At the DFT (PBEsol) level, a (100)-oriented slab of AlZnZr₂ (~11 Å thick ({110} of the parent tetragonal lattice), outermost Al replaced by Tl) shows a vacuum work function of 3.90 eV.
At the SG4 level, P substituting for C in a sheet of Nb2CSe2 (1 in 9) shows a vacuum work function of 4.88 eV.
According to r2SCAN+SOC, the (1 0 0) surface of tetragonal InPd₂Ti₂ [P4/mbm] (film thickness 7.4 Å) has a vacuum work function of 3.98 eV.
At the vdW-DF3-opt2 level, the (1 0 0) surface of tetragonal Ga₄Ti₂La [I4/mmm] (film thickness 10.3 Å) shows a vacuum work function of 4.44 eV.
At the DFT (r2SCAN) level, the (0 1 0) surface of monoclinic AlAg₂ [Cm] (film thickness 5.8 Å) shows a vacuum work function of 4.23 eV.
At the DFT (r2SCAN) level, the (1 0 1) surface of tetragonal Pt₃Mg₅ [I4/mcm] (film thickness 11.7 Å) shows a vacuum work function of 3.68 eV.
According to DFT (r2SCAN), the (1 0 0) surface of tetragonal Ga₂Co₅Mn [I4/mmm] (film thickness 6.0 Å) has a vacuum work function of 4.84 eV.
According to hybrid DFT (HSE06), the (11-20) surface of rhombohedral Zn₄AgAu₃ [R-3m] (film thickness 11.0 Å) has a vacuum work function of 4.62 eV.
According to DFT (PBEsol), the (10-10) surface of hexagonal Ag₆Sr₂Ba [P6/mmm] (film thickness 7.1 Å) (remark: doubtful) has a vacuum work function of 3.39 eV.
According to WC, the (1 0 0) surface of tetragonal Y₃PSb₂ [I4/mmm] (film thickness 8.4 Å) has a vacuum work function of 3.56 eV.
At the DFT (r2SCAN) level, a (001)-oriented slab of Al₈RhIr₂ (thickness ≈ 11 Å, indices referred to the ordered cell, Pt substituted for the outermost Al) shows a vacuum work function of 5.07 eV.
According to r2SCAN+rVV10, a sheet of Nb2CSSe [P3m1] (1 layer) (remark: doubtful) has a vacuum work function of 5.17 eV.